Simulation summary

surface reaction CH$_{3}$C(CH$_{3}$)(O)N_ads → CH$_{3}$C(CH$_{3}$)N_ads + O_ads on single-crystal Cu(111) by r2SCAN+rVV10//rev-vdW-DF2 (remark: not checked against measurements) => reaction energy at infinite separation of the adsorbed species -0.66 eV